Computed values

Co in Fm-3m, S trapped at a vacancy, ferromagnetic, S next to 12 Co
functional: PBEsol on rescaled RPBE geometries
remark: not checked against measurements
interstitial S–vacancy binding energy without zero-point correction (positive = attractive): 3.29 eV